Calculated properties

We ran r2SCAN on ε-NiIn (P6/mmm) (at 600 K) and found that its third-order force as a percentage of the second-order force for classical thermal displacements is 27, its four-phonon percentage of the total scattering rate of heat-carrying phonons is 15 and its off-diagonal contribution to lattice thermal conductivity in percent is 7.
We ran r2SCAN+rVV10 on BaCaCdSb2 (Cmc21) (at 600 K) and found that its third-order force as a percentage of the second-order force for classical thermal displacements is 28, its four-phonon percentage of the total scattering rate of heat-carrying phonons is 14 and its off-diagonal contribution to lattice thermal conductivity in percent is 14.
We ran r2SCAN+rVV10 on GaS (R3m, no. 160) (T = 600 K) and found that its third-order force as a percentage of the second-order force for classical thermal displacements is 24, its four-phonon percentage of the total scattering rate of heat-carrying phonons is 20 and its off-diagonal contribution to lattice thermal conductivity in percent is 1.
When Cu2ZnMnTe4 (I-42m, no. 121) (T = 300 K) is calculated with r2SCAN+rVV10, the third-order force as a percentage of the second-order force for classical thermal displacements is 27, the four-phonon percentage of the total scattering rate of heat-carrying phonons is 25 and the off-diagonal contribution to lattice thermal conductivity in percent is 2.
When RbGdTe4 (P4/nbm, no. 125) (T = 300 K) is calculated with r2SCAN+rVV10, the third-order force as a percentage of the second-order force for classical thermal displacements is 22, the four-phonon percentage of the total scattering rate of heat-carrying phonons is 7 and the off-diagonal contribution to lattice thermal conductivity in percent is 8.
We ran r2SCAN+rVV10 on BaSe (Pm-3m, no. 221) (T = 300 K) and found that its third-order force as a percentage of the second-order force for classical thermal displacements is 18, its four-phonon percentage of the total scattering rate of heat-carrying phonons is 23 and its off-diagonal contribution to lattice thermal conductivity in percent is 7.
We ran r2SCAN on Ba7Ti2Ta4O21 (R-3m, no. 166) (T = 600 K) and found that its third-order force as a percentage of the second-order force for classical thermal displacements is 22, its four-phonon percentage of the total scattering rate of heat-carrying phonons is 13 and its off-diagonal contribution to lattice thermal conductivity in percent is 36.
We ran r2SCAN on CaCuO2 (Cmmm, no. 65) (T = 600 K) and found that its third-order force as a percentage of the second-order force for classical thermal displacements is 25, its four-phonon percentage of the total scattering rate of heat-carrying phonons is 19 and its off-diagonal contribution to lattice thermal conductivity in percent is 22.
We ran r2SCAN+rVV10 on Ba2OTe (P4/nmm) (at 600 K) and found that its third-order force as a percentage of the second-order force for classical thermal displacements is 27, its four-phonon percentage of the total scattering rate of heat-carrying phonons is 24 and its off-diagonal contribution to lattice thermal conductivity in percent is 12.
We ran r2SCAN+U on Mg2SnVO6 (P1) (at 600 K) and found that its third-order force as a percentage of the second-order force for classical thermal displacements is 22, its four-phonon percentage of the total scattering rate of heat-carrying phonons is 6 and its off-diagonal contribution to lattice thermal conductivity in percent is 15.
When CsTmCdTe3 (Cmcm) (at 300 K) is calculated with r2SCAN+rVV10, the third-order force as a percentage of the second-order force for classical thermal displacements is 22, the four-phonon percentage of the total scattering rate of heat-carrying phonons is 13 and the off-diagonal contribution to lattice thermal conductivity in percent is 7.
When ZnScCrS4 (Imma, no. 74) (T = 300 K) is calculated with r2SCAN, the third-order force as a percentage of the second-order force for classical thermal displacements is 18, the four-phonon percentage of the total scattering rate of heat-carrying phonons is 5 and the off-diagonal contribution to lattice thermal conductivity in percent is 2.
When NaBaAlS3 (Pnma, no. 62) (T = 300 K) is calculated with r2SCAN, the third-order force as a percentage of the second-order force for classical thermal displacements is 19, the four-phonon percentage of the total scattering rate of heat-carrying phonons is 15 and the off-diagonal contribution to lattice thermal conductivity in percent is 40.
When Rb2Li2SiO4 (P-1, no. 2) (T = 300 K) is calculated with r2SCAN, the third-order force as a percentage of the second-order force for classical thermal displacements is 18, the four-phonon percentage of the total scattering rate of heat-carrying phonons is 14 and the off-diagonal contribution to lattice thermal conductivity in percent is 23.
When InAsTe3 (P21/m) (at 300 K) is calculated with r2SCAN+rVV10, the third-order force as a percentage of the second-order force for classical thermal displacements is 23, the four-phonon percentage of the total scattering rate of heat-carrying phonons is 7 and the off-diagonal contribution to lattice thermal conductivity in percent is 18.
When Ca3RhO6 (R-3, no. 148) (T = 300 K) is calculated with r2SCAN, the third-order force as a percentage of the second-order force for classical thermal displacements is 16, the four-phonon percentage of the total scattering rate of heat-carrying phonons is 3 and the off-diagonal contribution to lattice thermal conductivity in percent is 6.